Calculated properties

Within rev-vdW-DF2 + harmonic transition-state theory, outward hopping of N atoms at the stepped (211) facet of Rh (adsorbate density 9.9 N nm⁻² (7/cell), subsurface-to-surface path of the weakest-bound atom between its lowest-energy sites, initial depth up to 2.15 Å, remaining adsorbates on the surface) (remark: not checked against measurements; a whole plane shifted sideways, so it may depend on the slab's size) is found to have a log10 k (k in s⁻¹) at 200 °C of 5.3, a log10 k (k in s⁻¹) at 300 °C of 6.7 and a log10 k (k in s⁻¹) at 400 °C of 7.6.
Within BEEF-vdW + harmonic transition-state theory on rescaled rev-vdW-DF2 geometries and vibrations, F migration toward the Si-terminated (011) face of PtSi from below (cell convention b < a < c, F, 1.3 nm⁻², most stable site with depth d ≤ 2.37 Å → most stable site on the surface) (remark: not checked against measurements; the saddle leads to a state with a displaced host atom) is found to have a log10 k (k in s⁻¹) at 200 °C of 0.1, a log10 k (k in s⁻¹) at 300 °C of 2.3 and a log10 k (k in s⁻¹) at 400 °C of 3.8.
F out-diffusion at the Si/Ti-terminated TiSi(210) surface (axes b < c < a, the most weakly bound atom of an adsorbed layer of 5.1 F atoms/nm² (5 per cell), with the others left on the surface, from its most stable site up to 2.15 Å deep to that on the surface) was studied in rev-vdW-DF2 + harmonic transition-state theory (remark: not checked against measurements), where its log10 k (k in s⁻¹) at 200 °C equals 8.9, its log10 k (k in s⁻¹) at 300 °C equals 9.6 and its log10 k (k in s⁻¹) at 400 °C equals 10.1.